Crystal	System	Method	Remark	Result
bare Ru(0001) slab	HfI4 adsorbed on a full inhibitor layer of ethanol (bound by EtOH → C2H5O* + ½ H2; 5.7 per nm²), less one molecule per cell,, supercell area 1.57 nm², p_gas = 10 Pa	transition-state theory on r2SCAN+rVV10	not checked against measurements; it binds more strongly between the inhibitors; with estimated vibrations	log10 of the equilibrium site occupancy (fraction of sites) by the intact molecule at 250 °C, neglecting reactions -10.3
the gas-phase dissociative ionization e⁻ + NHCl2 → NCl2⁺ + H + 2 e⁻	-	PBE0-D3(BJ)//ωB97X-D3(BJ)	not checked against measurements	thermodynamic threshold energy at 0 K 13.28 eV
amorphous InGaZnO4	Ga atom (neighbours O at 1.79, 1.85, 1.88 and 1.92 Å; nearest metal Ga at 3.09 Å; 2.33 Å from the defect) at interstitial H (charge +1; as a hydroxyl; nearest metals Zn at 2.2 Å, Ga at 2.3 Å, In at 2.4 Å, In at 2.6 Å and Zn at 2.7 Å)	LAK ΔSCF on r2SCAN geometries	not checked against measurements; a learned potential made the glass; without the cell's charged background, about 0.2 eV higher per unit of positive charge	ΔBE(Ga 2p) relative to the Ga mean in the defect-free film 0.64 eV
bare Si0.5Ge0.5(001)-2×1 surface	reaction GeH4(g) → GeH3* + H* (dissociative adsorption) at the two atoms of one dimer (bare Si and bare Si), 2.46 nm² surface cell	r2SCAN+rVV10	one random arrangement of the alloy	transition-state interatomic distance of the Ge–Si bond made in the reaction 2.95 Å; transition-state interatomic distance of the H–Si bond made in the reaction 1.60 Å; R(Ge-H) in the transition-state geometry, bond broken 1.82 Å; lower bound on the TS imaginary frequency 235 cm-1